{"compound": "Sc3Cu2CsTe6", "space_group": "C2/m", "method": "r²SCAN+rVV10", "density [g/cm³]": 5.52, "cohesive energy [eV/atom]": 4.19}
{"compound": "SnIn2ZnP4", "space_group": "I-42m", "method": "r²SCAN+rVV10", "density [g/cm³]": 4.67, "energy above competing phases [meV/atom]": 7, "cohesive energy [eV/atom]": 3.38}
{"compound": "La4As2I3", "space_group": "P-3m1", "method": "r²SCAN+rVV10", "density [g/cm³]": 5.83, "energy above competing phases [meV/atom]": 9, "cohesive energy [eV/atom]": 4.78, "states at Fermi level [per eV per atom]": 0.41}
{"compound": "Ag24Li7", "space_group": "P4/mmm", "system": "nonmagnetic calculation", "method": "DFT (r2SCAN)", "density [g/cm³]": 8.33, "cohesive energy [eV/atom]": 2.66, "states at Fermi level [per eV per atom]": 0.265}
{"compound": "Nb3Ta2C4P", "space_group": "R-3m", "system": "nonmagnetic calculation", "method": "DFT (r2SCAN)", "density [g/cm³]": 9.78, "cohesive energy [eV/atom]": 7.53, "states at Fermi level [per eV per atom]": 0.418}
{"compound": "Y(TeO3)F", "space_group": "P21/m", "method": "DFT (r2SCAN)", "density [g/cm³]": 4.45, "energy above competing phases [meV/atom]": 26, "cohesive energy [eV/atom]": 5.29}
{"compound": "zinc-blende BeSe", "method": "DFT (r2SCAN)", "density [g/cm³]": 4.23, "energy above competing phases [meV/atom]": -939, "cohesive energy [eV/atom]": 4.11, "experiment": "density = 4.315 g/cm³ (sphalerite), cohesive energy = 725 kJ/mol, or 3.76 eV per atom (heats of formation)"}
{"compound": "Sn3S4", "space_group": "C2/m", "method": "r²SCAN+rVV10", "density [g/cm³]": 4.75, "energy above competing phases [meV/atom]": 90, "cohesive energy [eV/atom]": 3.68}